First-principles data

| formula | symmetry | case | theory | remark | result |
|---|---|---|---|---|---|
| ordered In0.75Ga0.125Al0.125N | P3m1 | uniaxially strained by -1.5% along [0001] | PBE+D4 | - | m_h* (harmonic average over directions) 0.177 m₀ |
| ordered Hf0.25Zr0.25Ti0.5O2 | Pm | - | WC | doubtful | m_h* (harmonic average over directions) 1.197 m₀ |
| SnS2 | - | sheet, +4% biaxial strain in its plane | DFT (LDA) | doubtful | m_h* (harmonic average over directions) 1.807 m₀ |
| shcherbinaite (divanadium pentoxide) | - | -2.4% isotropic strain within the (001) plane | DFT (r2SCAN) | - | m_h* (harmonic average over directions) 3.556 m₀; E(ε) − E(0) 11.94 meV atom⁻¹; average in-plane normal stress (+ tensile, − compressive) -6.324 GPa |
| ScIn2AlO6 | Cm | -1% isotropic strain within the (010) plane | DFT (LDA) | doubtful | m_h* (harmonic average over directions) 1.116 m₀ |
| ordered In0.125Al0.875N | P4/mmm | - | DFT (PBEsol) | - | m_h* (harmonic average over directions) 0.435 m₀ |
| Zn2InAl3O8 | Cm | -3% biaxial strain in the (010) plane | DFT (PBE) | doubtful | m_h* (harmonic average over directions) 1.884 m₀ |
| InGaS2 | R3m | +2% biaxial strain in the (0001) plane, other dimensions held | r2SCAN+D4 | - | m_h* (harmonic average over directions) 0.342 m₀ |
| ordered InTe0.25Se0.5S0.25 | P3m1 | - | PBE+D3(BJ) | doubtful: the gap is so narrow that the bands may be inverted | m_h* (harmonic average over directions) 0.177 m₀ |
| SnSi6C7 | R3m | uniaxially strained by -0.75% along [0001] | GFN1-xTB (tight binding) | - | m_h* (harmonic average over directions) 3.639 m₀ |
| ZrGeO4 | I-4m2 | at 2 GPa | DFT (PBEsol) | doubtful | m_h* (harmonic average over directions) 5.091 m₀ |
| SrMg2P2 | P-3m1 | - | PBEsol+D3(BJ) | - | m_h* (harmonic average over directions) 0.333 m₀ |
| α-plumbous oxide | - | - | PBE+D3(BJ) | - | m_h* (harmonic average over directions) 2.960 m₀ |
| LaY3O6 | Cm | uniaxially strained by +1.6% along [001], zero transverse strain | DFT (PBEsol) | doubtful | m_h* (harmonic average over directions) 1.058 m₀ |
| cubic ruthenium tetraoxide | - | at 1 GPa | r2SCAN+D3(BJ) | - | m_h* (harmonic average over directions) 3.422 m₀ |
| LiBi2NbO6 | Pm | +3% isotropic strain within the (010) plane | DFT (PBE) | - | m_h* (harmonic average over directions) 2.705 m₀ |
| MoCrO6 | Amm2 | +1.5% biaxial strain in (001), no Poisson relaxation | DFT (PBEsol) | - | m_h* (harmonic average over directions) 1.569 m₀; E(ε) − E(0) 3.970 meV atom⁻¹; average in-plane normal stress (+ tensile, − compressive) 3.442 GPa |
| ZrSiC2 | P63mc | +2.4% biaxial strain in (0001), no Poisson relaxation | DFT (PBEsol) | - | m_h* (harmonic average over directions) 0.841 m₀; E(ε) − E(0) 16.28 meV atom⁻¹; average in-plane normal stress (+ tensile, − compressive) 8.189 GPa |
| ordered Sn0.5Si0.5O2 | C2 | +2.4% isotropic strain within the (010) plane | mBJ | - | m_h* (harmonic average over directions) 2.646 m₀ |
| ordered In0.25Al0.75N | P3m1 | - | DFT (PBEsol) | - | m_h* (harmonic average over directions) 0.783 m₀ |
| PbCdSSe | P3m1 | uniaxially strained by -1% along [11-20] | DFT (PBE) | - | m_h* (harmonic average over directions) 0.504 m₀; E(ε) − E(0) 0.436 meV atom⁻¹; σ_uniaxial (tensile > 0) -0.504 GPa |
| AuAsSSe | R3m | at 3 GPa | rSCAN | - | m_h* (harmonic average over directions) 0.498 m₀ |
| ordered AlP0.8As0.2 | R3m | - | DFT (r2SCAN) | - | m_h* (harmonic average over directions) 0.391 m₀ |
| thortveitite-type magnesium diarsenate | - | - | WC | doubtful | m_h* (harmonic average over directions) 1.353 m₀ |
| ordered Hf0.5Zr0.25Ti0.25O2 | I-42m | uniaxially strained by +1.6% along [100], zero transverse strain | DFT (PBE) | doubtful | m_h* (harmonic average over directions) 1.764 m₀ |
| PbSrTi2O6 | Fm-3m | - | DFT (LDA) | doubtful | m_h* (harmonic average over directions) 0.943 m₀ |
| HfZr3O8 | Immm | - | DFT (PBE) | - | m_h* (harmonic average over directions) 2.041 m₀ |
| Al5PAs4 | I-4m2 | on the lattice of Ga5PAs4 | DFT (PBE) | - | m_h* (harmonic average over directions) 0.248 m₀ |
| HfZrSiGeO8 | I-4m2 | +2.4% biaxial strain in the (001) plane | DFT (r2SCAN) | - | m_h* (harmonic average over directions) 2.496 m₀ |
| Cs2PbSnI6 | P4/m | - | DFT (PBE) | - | m_h* (harmonic average over directions) 0.111 m₀ |
| ordered W0.5Mo0.5Te2 | P-6m2 | -2.25% isotropic strain within the (0001) plane | DFT (LDA) | - | m_h* (harmonic average over directions) 0.574 m₀ |
| SnMgO2 | P21/m | - | PBE+D3(BJ) | - | m_h* (harmonic average over directions) 1.115 m₀ |